DFT results

When the (11-20) surface of Co1 F6 Rh1 (space group R-3, no. 148) (film thickness 7.4 Å) is calculated with HSE06, the electron affinity χ is 7.23 eV.